First-principles data

Formula; Case; Method; Remark; Result
amorphous ternary oxide containing indium and zinc in a mole ratio of 5 to 1; "In atom (bonded to 6 O; 3.24 Å from the defect) at interstitial H (charge -1; as H on metal; nearest metals In at 1.9 Å, In at 1.9 Å, In at 3.2 Å, In at 3.2 Å and In at 3.5 Å)"; LAK on r²SCAN geometries; "such values missed their lab check, which had only other elements; a learned potential made the glass; usually not the lowest form at this charge; includes a lasting rearrangement of the glass"; ¹¹⁵In C_Q 165 MHz
amorphous 2:3:1 indium-gallium-zinc oxide; "In atom (bonded to 6 O; 2.70 Å from the defect) at interstitial H (charge +1; as a hydroxyl; nearest metals Ga at 2.4 Å, Ga at 2.6 Å, In at 2.7 Å, Ga at 2.8 Å and Ga at 3.0 Å)"; DFT (r2SCAN); "such values missed their lab check, which had only other elements; a learned potential made the glass"; "¹¹⁵In C_Q -187 MHz; asymmetry parameter of the nuclear quadrupole interaction 0.71"